Task: estimate the r²SCAN result for Sn3GeO4 (space group P4mm).
Answer: volume 16.9 Å³ per atom